Computed values

wurtzite AlN with In on 33.3% of the cation sites, (0001) film at -3% biaxial strain, one quasi-random Al32In16N48 cell, single domain by DFT-r2SCAN (remark: not checked against measurements) → stress-form piezoelectric constant (e33) 0.81 C/m², stress-form piezoelectric constant (e31) -0.76 C/m², stress-form piezoelectric constant (e15) -0.57 C/m², effective e31 of a clamped film -0.99 C/m²